First-principles data

| formula | space group | system | functional | result |
|---|---|---|---|---|
| PtSi15C16 | I-42m | no spin | r2SCAN meta-GGA | computed energy gap 0.00 eV |
| Sc$_{3}$FeGe$_{3}$ | C2/m | - | r2SCAN meta-GGA | shear modulus of elasticity 64 GPa; Young's modulus 158 GPa |